Computed values

compound  method  d$_{reactant}$(Zr-N), leaving ligand [Å]  total WMBO to the leaving ligand  compliance-based force constant of the bond that breaks [N/m]  Bader charge of the leaving ligand in the reactant [e]  vertical electronic dissociation energy (unrelaxed fragments) [kJ/mol]
gas-phase reaction Zr(OMe)4(NHMe2) → Zr(OMe)4 + HNMe2  PBE0-D3(BJ)  2.467  0.26  73  0.06  109
gas-phase reaction Zr(NMe2)4(NH2Me) → Zr(NMe2)4 + MeNH2  PBE0-D3(BJ)  2.534  0.23  52  0.04  85